DFT results

| compound | symmetry | system | theory | result |
|---|---|---|---|---|
| Ti₃PbSr₂O₉ | P4/mmm, #123 | P = 16 GPa | TPSS | average electron effective mass 0.57 m₀ |
| Ni₂La₂SrO₇ | I4/mmm, #139 | - | PBE+U | maximum local spin moment 1.440 μB |